At the DD-r²SCAN level, germanium on the zirconium site neighboring carbon on the oxygen site (Ge_Zr–C_O) in monoclinic ZrO₂ [P2₁/c] (most favourable atomic arrangement for each defect charge) (remark: not checked against measurements) shows a relaxation volume (charge +4, Fermi level at the valence band top) of 3.3 Å³, a relaxation volume (charge +4, Fermi level at the conduction band bottom) of 4.5 Å³, a slope of the formation energy with tensile biaxial strain in the (001) plane (charge +4, Fermi level at the valence band top) of -46 meV/% and a slope of the formation energy with tensile strain under uniaxial stress along [100] (charge +4, Fermi level at the valence band top) of 51 meV/%.
According to PBEsol on HSE06 geometries, Cl on O's site next to Li on Ga's site in beta-Ga2O3 [C2/m] (charge +1, spin 1, on the Ga site with 4 O at a mean 1.84 Å and the O site with 3 Ga at a mean 1.91 Å, about Cs symmetry, nucleus: Li with 3 O at 1.78 to 1.84 Å and 1 Cl at 2.24 Å, part of the defect, 1.84 Å from the atom with the most spin) has an isotropic ⁷Li hyperfine coupling a of -3.04 MHz, an axial ⁷Li hyperfine coupling b (A∥ = a + 2b) of 1.49 MHz, a quadrupole coupling eQVzz/h of ⁷Li of -0.31 MHz and a net spin on the atom (in its Voronoi cell) of -0.008 electrons.
According to ωB97M-V//ωB97X-D3(BJ), the gas-phase dissociative ionization e⁻ + BMe2(dmae) → BMe(dmae)⁺ + CH3 + 2 e⁻ (dmae: 2-dimethylaminoethoxo) (remark: not checked against measurements) has a thermochemical threshold energy at 0 K of 7.80 eV.
According to r²SCAN, sulfur trapped by the nitrogen vacancy in Ta₂N [P-31m] (minimum-energy V_N site, S neighbors: 6 Ta) (remark: rough, from a coarse k-mesh) has a relaxation volume of 11.0 Å³.
At the HSE06 on r²SCAN geometries level, an O atom (bonded to 3 Ga; 3.08 Å from the defect) at interstitial H (charge +1; as a hydroxyl; nearest metals Ga at 2.4 Å, Ga at 2.4 Å, Ga at 2.6 Å, Zn at 2.7 Å and Zn at 3.1 Å) in amorphous gallium zinc oxide with an atomic Ga:Zn ratio of 5:1 (remark: such values missed their lab check; a learned potential made the glass) shows a quadrupole coupling C_Q of ¹⁷O of 4.48 MHz.
According to r²SCAN+rVV10, the reaction H2S(g) → SH* + H* (dissociative adsorption; SH goes to the Al atom and H to the Sb atom) at two bonded surface atoms (bare Al and bare Sb) on clean (110)-oriented AlSb surface (slab model with a 1.61 nm² lateral cell) has a Bader charge of the reacting Sb atom at the transition state of -1.09 e, a Bader charge of the reacting Al atom at the transition state of 1.90 e, a Bader charge of the reacting S atom at the transition state of -0.57 e and a Bader charge of the reacting H atom at the transition state of -0.23 e.
At the ωB97M-V//r²SCAN+rVV10 level, the reaction O-Co(MeCp)* + H2O → O-Co(OH)* + MeCpH (co-reactant's ligand exchange; following O-H* + Co(MeCp)2 → O-Co(MeCp)* + MeCpH; the grafted Co is bonded to one O and one OH of the surface) on α-cristobalite SiO₂(101) with 4.9 single Si-OH groups per nm² (slab model with a 1.63 nm² lateral cell) (remark: not checked against measurements; the reference surface relaxed to a lower form) shows an adsorption energy before reaction (negative if bound) of -0.50 eV, a reaction energy (from the separated reactants to the separated products) of 0.71 eV, a reaction energy (from the separated reactants to the separated products, at the best site found) of 0.68 eV, a reaction energy (from the separated reactants to the adsorbed products, before desorption) of -0.40 eV and a desorption energy of the gaseous product of 1.11 eV.
According to LAK on r²SCAN geometries, a Zn atom (bonded to 4 O; 3.43 Å from the defect) at interstitial H (charge +1; as a hydroxyl; nearest metals Zn at 2.2 Å, Ga at 2.5 Å, Zn at 2.5 Å, Zn at 2.9 Å and Ga at 3.0 Å) in amorphous gallium zinc oxide with an atomic Ga:Zn ratio of 1:2 (remark: such values missed their lab check; a learned potential made the glass) has a quadrupole coupling C_Q of ⁶⁷Zn of 29.7 MHz.